DFT results

| formula | space group | system | method | result |
|---|---|---|---|---|
| Cs2MgSiSe4 | I-42m | - | r2SCAN+rVV10 | V/N 31 Å3/atom |
| monoclinic LaPCl | P21/c | - | r2SCAN+rVV10 | formation energy with respect to competing phases 81 meV per atom |
| monoclinic Ta2Zr3Fe2O13 | Cm | - | DFT (PBE) | V/N 14 Å3/atom |
| tetragonal RhMnThSi2 | P42/mmc | - | DFT (r2SCAN) | net spin moment 0.0 Bohr magnetons per atom |
| hexagonal Ir3Sr2Na3O12 | P-62m | - | DFT (PBE) | theoretical E_gap 0.0 eV |
| K2Ca8Pb3Bi2 | I4/mmm | - | DFT (PBE) | formation energy per atom -0.6 eV/atom |
| cubic HgNi4Zr | F-43m | - | DFT (r2SCAN) | mass density 10.93 g cm⁻³; cohesive energy (E_coh) 4.44 eV/atom; total DOS at the Fermi energy 0.587 per eV per atom |
| Ba3Ti2Tc2O11 | C2/m | - | r2SCAN+U | V/N 13 Å3/atom |
| cubic HfLu3N4 | Pm-3m | - | DFT (r2SCAN) | net spin moment 0.0 Bohr magnetons per atom |
| tetragonal Os3YNdSi3 | P4/nmm | plane: (0 0 1), along: 1 0 0 | DFT (r2SCAN) | τ_ideal on (001) along [100] 4.6 GPa; shear strain at peak stress 10 % |
| orthorhombic GeC4F4 | P21212 | species: H2O | r2SCAN+rVV10 | −ΔE_rxn for H2O uptake 1.03 eV per molecule; H2O uptake by weight in the first reaction step 30.5 % |
| CrVAsO6 | P312 | - | DFT (r2SCAN) | V/N 10 Å3/atom |